With ωB97X-D3(BJ), we obtain for the transition-state structure for vapor-phase formation of W(OC₆H₅)F₅ and HF from WF₆ and C₆H₅OH (singlet path; second reactant: a molecular model of a phenolic hydroxyl; surface modeled: an oxidised carbon mask, or a resist) a H-F distance (forming bond) of 1.07 Å and a H-F Mayer bond order (forming bond) of 0.60.
Calculations on W on Mo's site beside an adatom of H in free-standing monolayer 2H-MoSe2 with HSE06 (remark: the same atoms are lower as another defect; such sites, shapes and spins missed their lab check) yield a net spin moment (charge +1) of 0.0 μB, a distance from the W atom to its nearest neighbour, Se (charge +1) of 2.52 Å, a Bader charge of the W atom (charge +1) of 1.20 e, a distance from the H atom to its nearest neighbour, Se (charge +1) of 1.71 Å, a height of the H atom above the sheet's outer atomic plane (charge +1) of 0.15 Å and a Bader charge of the H atom (charge +1) of -0.05 e.
With r2SCAN-D4//PBE0-D3(BJ), we obtain for gaseous WCl2 (remark: a ground state's spin is unsure) an energy of the triplet relative to the quintet of 54.6 kJ/mol and an energy of the broken-symmetry singlet relative to the quintet of 48.7 kJ/mol.
Calculations on Er-substituted AlN in the rocksalt structure (Er cation-site fraction 4.17%) (zero stress, one Al₄₆Er₂N₄₈ special quasirandom structure (SQS)) with PBEsol (remark: the same calculation in r2SCAN+rVV10 missed its lab check) yield an energy relative to the wurtzite phase of 231.7 meV per formula unit.
With PBEsol on r2SCAN geometries, we obtain for S_N at the (112̄0) prismatic stacking fault in GaN (#186) (displacement vector 1/2[11̄01], charge state +1) (remark: not checked against measurements) a segregation energy (on the site nearest the fault plane, negative if bound) of -0.322 eV.
With r2SCAN+rVV10, we obtain for 4-atom Cu nucleus on an Al(111) substrate (most stable isomer lying flat on the surface) a shortest Cu-Cu distance within the cluster of 2.43 Å, a shortest distance to a surface Al atom of 2.38 Å, a net Hirshfeld spin moment on the cluster of 0.0 μB and an adhesion energy against the free cluster frozen in this shape (positive if bound) of 7.79 eV.
Calculations on the reaction RuEt(CO)2* + H2 → RuH(CO)2* + C2H6 (with further changes of bonds) on Si(100)-(2×1), with one H on each dimer atom, carrying the product of Si-H* + RuCpEt(CO)2 → Si-RuEt(CO)2* + CpH (surface cell area 1.18 nm², p = 10 Pa) with transition-state theory on r2SCAN+rVV10 (remark: not checked against measurements; a lower path may exist) yield a log10 of the reaction probability per collision (250 °C) of -2.5.
Calculations on monoclinic (P21/c) Hf0.5Zr0.5O2 with Ti on 25% of the cation sites (stress-free, one quasi-random Hf12Zr12Ti8O64 cell) with r2SCAN+rVV10 yield a mean Born effective charge of Ti of 5.13 e, a mean Born effective charge of Hf of 5.29 e, a mean Born effective charge of Zr of 5.36 e and a mean Born effective charge of O of -2.64 e.
With r2SCAN+rVV10, we obtain for the reaction Y* + 3 F* + 3 Hacac(g) → Y vacancy + Y(acac)3(g) + 3 HF(g) at a top Y atom (originally bonded to 3 O and 3 F) on F-terminated bixbyite Y₂O₃(111) (3.1 F nm⁻²) (1.94 nm^2 surface supercell) (remark: this method missed its lab check on which materials etch) an overall reaction energy per atom removed of 7.36 eV.
Calculations on gaseous SnH with ωB97M-V//PBE0-D3(BJ) (remark: spin-orbit coupling is treated only roughly) yield a ground-state spin multiplicity of 2.
Calculations on gaseous CHClI⁺ (singlet, cation of: chloroiodomethyl radical) with ωB97X-D3(BJ) yield a zero-point energy of 0.450 eV.
Calculations on the gas-phase dissociative electron attachment e⁻ + GeCl3(dmp) → GeCl2(dmp) + Cl⁻ (dmp: 3-dimethylaminopropyl) with r2SCAN-D4//ωB97X-D3(BJ) (remark: not checked against measurements) yield a thermochemical threshold energy at 0 K of 0.06 eV.
With r2SCAN+rVV10//rev-vdW-DF2, we obtain for Ru(cyclo[CCHCHCHCH])(C2H5)(CO)2 adsorbed on Ru(10-11) (remark: the same calculation in rev-vdW-DF2 missed its lab check; a ligand is bound by another atom than usual; a pose with a barely broken bond is lower; some starts fell apart, so it may be short-lived) a formation energy (against Ru(s), CH4(g), H2O(g) and H2(g)) of 7.82 eV.
Calculations on a vacuum-separated Hf₀.₅Zr₀.₅O₂ (001) slab containing 6 cation layers and constructed from the monoclinic structure (space group P21/c) (Hf and Zr on alternate atomic planes, top and bottom surfaces each with 1 × (2 F in place of one O) per 27 Å² cell) with LDA on r2SCAN+rVV10 geometries (remark: not checked against measurements) yield a surface energy (mean of both faces, relative to the crystal and free HF and H2O at 0 K) of 0.06 J/m2, an energy relative to the bulk monoclinic (P21/c) phase and free HF and H2O at 0 K of 16.8 meV per cation, an energy of the crystal that it was cut from relative to the bulk monoclinic (P21/c) phase of 0.3 meV per cation, an energy change from the bare film (per O replaced by 2 F, taking up HF and giving off H2O, negative if favorable) of -3.065 eV and a magnitude of the difference between its faces' vacuum levels of 0.07 eV.
Calculations on an O atom (neighbours Ga at 1.90 Å (which has 3 O), Ga at 1.91 Å (4 O), Ga at 1.97 Å (4 O); 2.18 Å from the defect) at an O vacancy (charge +1; the missing O was bonded to 3 Ga; nearest metals Ga at 1.9 Å, Ga at 1.9 Å, Ga at 2.1 Å, Ga at 3.5 Å and Ga at 3.6 Å) in amorphous InGaZnO_x (In/Ga/Zn molar ratio 1/3/2) with r2SCAN (remark: a learned potential made the glass; this form is never the stable one in HSE06) yield a net s spin on the atom (in its PAW sphere) of 0.009 electrons and a net p spin on the atom (in its PAW sphere) of 0.044 electrons.
Calculations on an H atom (neighbours In at 1.85 Å (which has 4 O), In at 1.87 Å (4 O); nearest O at 2.94 and 2.96 Å) at an O vacancy holding two H (charge 0; as two H on metals; the missing O was bonded to 3 In; nearest metals In at 2.0 Å, In at 2.2 Å, In at 2.5 Å, Zn at 2.6 Å and In at 3.6 Å) in amorphous InGaZnO_x (In/Ga/Zn molar ratio 3/1/1) with LAK on r2SCAN geometries (remark: such values missed their lab check, which had only other elements; a learned potential made the glass) yield a quadrupole coupling C_Q of ²H of 0.064 MHz and a field-gradient asymmetry η of 0.30.
With scalar-relativistic r2SCAN, we obtain for the Ta + Ir system (two neutral atoms in free space) (in the lowest electronic state located) an energy of the next electron configuration found above the lowest (1.8 Å apart) of 0.05 eV and an energy of the next electron configuration found above the lowest (2 Å apart) of 0.08 eV.
Calculations on an O vacancy at the 180° domain boundary on the (100) plane in polar Pca2₁ Hf₀.₅Zr₀.₅O₂ (cations ordered in alternating (001) layers, wall conserving the tetragonal pattern and polar-layer registry, q = 0 defect on a 3-coordinate O site, (0.25, 0.75, 0.25) in the paraelectric parent cell, one per 51 Å² of wall, switching path with O inside its cation tetrahedron throughout) with r2SCAN+rVV10 (remark: not checked against measurements; the wall slides freely from some places; the fixed cell favours places midway through a step; depends on the cell's width) yield a barrier for the wall to step through the defect (easier direction) of 0.039 eV, a barrier for the wall to step through the defect (harder direction) of 0.043 eV, a highest overall climb for the wall to pass the defect (easier direction) of 0.415 eV and a highest overall climb for the wall to pass the defect (harder direction) of 0.446 eV.
With HSE06, we obtain for wurtzite GaN with 8.33% Zn and 8.33% Ge on the cation sublattice (zero stress, one Ga₄₀Zn₄Ge₄N₄₈ special quasirandom structure (SQS), single-domain) (remark: the same calculation in r2SCAN+rVV10 missed its lab check) a piezoelectric constant d33 of 2.6 pm/V, a piezoelectric constant d31 of -1.3 pm/V, a piezoelectric constant d15 of -2.9 pm/V and a piezoelectric constant d33,f of a clamped film (along c) of 1.88 pm/V.
With B2GP-PLYP-D3(BJ)//ωB97X-D3(BJ), we obtain for ion-pair production in the gas phase (e + IrOBr₃ → IrBr₃⁺ + O⁻ + e) (remark: not checked against measurements; a ground state's spin is unsure) a thermochemical threshold energy at 0 K of 11.96 eV.
Calculations on a Si dangling bond (backed by three O) near the interface of SiO2 on Si(001) under 1.5% biaxial tension (3.6 Å into the amorphous SiO2 from interface 2, total charge 0, reaction: Si• + H2 → Si-H + H) with HISS + transition-state theory with a kT/h prefactor (remark: one path at one site in one model; the same calculation in HSE06 missed its lab check) yield a log10 of the zero-point-corrected forward rate per second (at 125 °C) of 8.3, a log10 of the zero-point-corrected forward rate per second (at 400 °C) of 10.4, a log10 of the zero-point-corrected reverse rate per second (at 125 °C) of 10.7 and a log10 of the zero-point-corrected reverse rate per second (at 400 °C) of 11.8.
Calculations on a surface Ir atom (bonded to 9 Ir, and to C of the adsorbate; 0.1 Å above the adsorbate-free surface's top heavy atom) beside reacted AlHMe2 (split into CH3Al (on Ir), H (on Ir) and CH3 (on Ir)) on clean Ir(111) (coverage 0.98 × 10¹⁴ cm⁻²) with r2SCAN+rVV10 (remark: other products may be lower) yield a shortest bond length Ir-Ir of 2.69 Å, a longest bond length Ir-Ir of 2.76 Å and a bond length Ir-C (to the adsorbate) of 2.12 Å.
Calculations on an isolated pair of neutral K and Cd atoms (lowest electronic state found, relative to the separate atoms) with scalar-relativistic PBE0 (remark: not checked against measurements) yield an interaction energy (0.6 Å apart) of 952.6 eV, an interaction energy (0.7 Å apart) of 557.6 eV, an interaction energy (0.8 Å apart) of 334.0 eV, an interaction energy (0.9 Å apart) of 209.7 eV, an interaction energy (1 Å apart) of 137.3 eV and an interaction energy (1.1 Å apart) of 92.71 eV.
Calculations on an O atom (in Cl3H2Hf2O3; bonded to 2 Hf) of the adsorbed product of the step Hf-O-H* + HfCl4 → Hf-O-HfCl3* + HCl (earlier: HfCl4 binds at O-H and loses Cl as HCl, then H2O replaces the grafted group's Cl with OH, releasing HCl (three times)) on (101) surface of α-cristobalite SiO₂ with a single-silanol density of 4.9 nm⁻² (coverage 0.61 × 10¹⁴ cm⁻²) with HSE06 ΔSCF on r2SCAN+rVV10 geometries (remark: not checked against measurements; the product may have lower forms) yield a core-level O 1s binding-energy shift (relative to O bonded to 2 H in gaseous H2O) of -3.48 eV.
With DD-r2SCAN, we obtain for v_C in 4H-SiC (#186) (minimum-energy configuration at every charge state) (remark: not checked against measurements) a lowest principal value of the elastic dipole (positive if it expands the crystal) (charge +2, Fermi level at the valence band top) of -4.6 eV, a middle principal value of the elastic dipole (positive if it expands the crystal) (charge +2, Fermi level at the valence band top) of 2.0 eV and a highest principal value of the elastic dipole (positive if it expands the crystal) (charge +2, Fermi level at the valence band top) of 2.0 eV.
With transition-state theory on optB88-vdW//r2SCAN+rVV10, we obtain for the reaction [C2H2N3]* + Ru(tmm)(CO)3 → [C2H2N3]Ru(tmm)(CO)2* + CO (Ru(tmm)(CO)3 = tricarbonyl(trimethylenemethane)ruthenium) at a full inhibitor layer of 1,2,4-triazole (bound by triazole + NH2* → C2H2N3* + NH3; 3.4 per nm²), less one molecule per cell, on a-Si₃N₄ slab terminated by NH₂ (4.3 nm⁻²) and NH (4.3 nm⁻²) (surface cell area 1.16 nm², p = 10 Pa) (remark: not checked against measurements; its edge-sharing tetrahedra may be unusually reactive; one patch of a glass that a learned potential made; the separated products may be too high; the slab has a lower form; with estimated vibrations) a log10 of the rate constant of desorption of the gaseous product in s⁻¹ (250 °C) of 12.6.
With harmonic transition-state theory on optB88-vdW//rev-vdW-DF2, we obtain for the bond-breaking step that turns adsorbed CH₃CH into adsorbed CH₃C plus hydrogen adatom on Al/Ir-terminated IrAl(110) (remark: the same calculation in rev-vdW-DF2 missed its lab check on barriers) a log10 of the forward rate constant in s⁻¹ (200 °C) of 8.0, a log10 of the forward rate constant in s⁻¹ (300 °C) of 8.9, a log10 of the forward rate constant in s⁻¹ (400 °C) of 9.6 and a log10 of the backward rate constant in s⁻¹ (300 °C, per site at unit coverages) of 2.7.
With RPBE//rev-vdW-DF2, we obtain for Al(N(CH3)2)3 adsorbed on Al-terminated RuAl(100) (remark: the same calculation in rev-vdW-DF2 missed its lab check) an adsorption energy (negative if bound) of -1.15 eV and a formation energy (against Al(s), CH4(g), NH3(g) and H2(g)) of 5.31 eV.
Calculations on the gas-phase dissociation SnCl⁻ → Sn⁻ + Cl with ωB97M-V//ωB97X-D3(BJ) (remark: not checked against measurements) yield a dissociation energy at 0 K of 4.08 eV.
With PBEsol, we obtain for calcium and silicon co-doped GaN, hexagonal BN-like polymorph with planarity enforced, 4.17% and 4.17% of cation sites respectively (zero stress, one Ga₄₄Ca₂Si₂N₄₈ special quasirandom structure (SQS)) (remark: not checked against measurements) a lattice constant a of 3.330 Å and a lattice constant c of 4.672 Å.
Calculations on B1-phase GaN with Zn occupying 12.5% and Mo occupying 4.17% of cation sites (zero stress, one Ga₄₀Zn₆Mo₂N₄₈ special quasirandom structure (SQS)) with r2SCAN+rVV10 (remark: this method missed its lab check) yield an energy relative to the wurtzite phase of 737.2 meV per formula unit.
Calculations on the tetragonal P42/nmc phase of HfO₂ with Al (6.25% of cation sites) and Si (3.12% of cation sites), charge-balanced by vacancies on 1.56% of the O sublattice (zero stress, one Hf₂₉Al₂SiO₆₃ special quasirandom structure (SQS)) with r2SCAN (remark: the same calculation in r2SCAN+rVV10 missed its lab check; the tetragonal cell is distorted, and is tetragonal only on average) yield a mean static permittivity (at fixed strain) of 29.4, a lowest principal static permittivity (at fixed strain) of 18.9, a middle principal static permittivity (at fixed strain) of 32.5 and a highest principal static permittivity (at fixed strain) of 36.9.